DFT results

P_In defect near the interface between Al<sub>2</sub>O<sub>3</sub> and In-terminated InP(001), 0.9 Å from interface 1 toward the InP bulk, top cation-terminated (001) InP/Al<sub>2</sub>O<sub>3</sub> boundary, bonds to 2 O + 2 P
functional: HSE06
remark: one site in one model; one charge is only metastable; includes a wider rearrangement of the stack; not converged with the cell's size; this method missed its lab check
transition level above valence band of InP (0/-1): 1.73 eV
transition level below conduction band of InP (0/-1): -0.41 eV
transition level above valence band of amorphous Al2O3 (0/-1): 3.45 eV
transition level below conduction band of amorphous Al2O3 (0/-1): 1.99 eV
transition level above valence band of InP (-1/-2): 1.90 eV
transition level below conduction band of InP (-1/-2): -0.58 eV